Computed values

With DFT (PBEsol), we obtain for Y3AlN4 (yttrium aluminum nitride) in #156 (remark: doubtful) a directional harmonic mean hole mass ⟨1/mh*⟩⁻¹ of 1.934 m_e.
With DFT (PBE), we obtain for MgCu2TiO4 (magnesium copper titanium oxide) in #12 (+3% biaxial strain in the (100) plane, other dimensions held) (remark: doubtful) a directional harmonic mean hole mass ⟨1/mh*⟩⁻¹ of 4.000 m_e and a strain-induced change in total energy of 14.26 meV/atom.